Computed values

compound	case	method	remark	BE(Mo 3d5/2) relative to the Fermi edge with single-line experimental calibration [eV]	ΔEB(Mo 3d5/2) relative to the substrate line [eV]
bare Mo(110)	surface Mo atom (bonded to 10 Mo, and to Cl of the adsorbate; level with the adsorbate-free surface's top heavy atom; one of 6 alike) beside reacted SiMeCl3 (split into CH3Si (on Mo) and 3 × Cl (on Mo)), coverage 0.89 per nm²	PBEsol ΔSCF on r2SCAN+rVV10 geometries	its lab check passed, but had no case like this; other products may be lower	227.72	-0.18